Simulation summary

the reaction CH3C(O)CHC(CH2)O* → CH3CCHC(CH2)O* + O* on Ni/Si-terminated NiSi(111)
functional: harmonic transition-state theory on RPBE//rev-vdW-DF2
remark: the barrier may be far too high, as the path may not begin at the reactant's lowest pose
log10 of the forward rate constant in s⁻¹ at 200 °C: 3.7
log10 of the forward rate constant in s⁻¹ at 300 °C: 5.4
log10 of the forward rate constant in s⁻¹ at 400 °C: 6.6
log10 of the backward rate constant in site⁻¹ s⁻¹ at 300 °C and unit coverages: -0.1

amorphous In-Ga oxide (In:Ga = 3:1), Ga atom (neighbours O at 1.82, 1.83 and 1.85 Å; H at 1.63 Å; nearest metal Ga at 3.23 Å; 1.63 Å from the defect) at an O vacancy holding one H (charge +1; as H on metal; the missing O was bonded to 3 In and 1 Ga; nearest metals Ga at 1.7 Å, In at 2.2 Å, In at 2.5 Å, Ga at 3.3 Å and In at 3.4 Å)
functional: r2SCAN ΔSCF
remark: not checked against measurements; a learned potential made the glass; without the cell's charged background, about 0.2 eV higher per unit of positive charge
ΔBE(Ga 2p) relative to the Ga mean in the defect-free film: 0.39 eV

amorphous SiO2 with 4.1 OH per nm², reaction O-[C3H9Si]* + MoCp2H2 → O-MoH(C5H5)2* + [C3H9Si]H (MoCp2H2 = bis(cyclopentadienyl)dihydridomolybdenum) at a full inhibitor layer of (dimethylamino)trimethylsilane (bound by SiMe3(NMe2) + H* → SiC3H9* + C2H7N; 2.8 per nm²), less one molecule per cell,, 1.45 nm² cell, gas at 10 Pa
functional: transition-state theory on HSE06-D3(BJ)//r2SCAN+rVV10
remark: not checked against measurements; from a constrained structure, not a true saddle; one patch of a glass that a learned potential made; the slab has a lower form; with estimated vibrations
log10 of the forward rate constant from the adsorbed state (s⁻¹) at 250 °C: -20.1

16-formula-unit anatase TiO₂ cell containing 4 Al_Ti and 2 oxygen vacancies (V_O), lowest-energy config. found, stress = 0, SG P1̄, ideal anatase axes, a ≤ b, single domain, const. strain, T = 0 K
functional: LDA
remark: the same calculation in r2SCAN+rVV10 missed its lab check; a lower form of the anatase cell exists
lowest principal static dielectric constant: 14.7
intermediate principal component of the diagonalized static dielectric tensor: 17.2
static dielectric constant εs (largest principal component): 22.3